Computed values

formula	symmetry	case	functional	cleavage energy [J/m^2]
ZrSnSe4	Imm2	sheet, 2 layers	DFT (LDA)	0.25